## 4H-carborundum, In substitutional on C (In_C), 4H polytype, hexagonal (h) C site, charge +2, 3 unpaired electrons, no free-carrier scattering, 1e20 defects/cm³, averaged over directions
PBEsol (partly with r²SCAN force constants) + T-matrix and Boltzmann transport results
remark: the same calculation in r2SCAN missed its lab check on dopants that give free carriers; the defect's scattering is probably a little low; leaves out scattering by the defect's spin or reorientation; from a small supercell, whose images affect the defect strongly
lattice thermal conductivity (T = 300 K, boundary mean free path Λ_b = 20 nm): 23.3 W/m·K
lattice thermal conductivity (T = 300 K, boundary mean free path Λ_b = 100 nm): 48.6 W/m·K
lattice thermal conductivity (T = 300 K, boundary mean free path Λ_b = 1000 nm): 80.9 W/m·K